crystal  method  remark  result
Fe adatom on Co(0001)  RPBE  the same calculation in r2SCAN+rVV10 missed its lab check on barriers  minimum activation energy for surface diffusion by hopping 0.132 eV
Cu adatom on Cu(110), ε_biax = −1.5%  RPBE  not checked against measurements  minimum activation energy for surface diffusion by hopping 0.281 eV; Ed (hopping, second easiest direction) 1.005 eV; surface exchange barrier 0.276 eV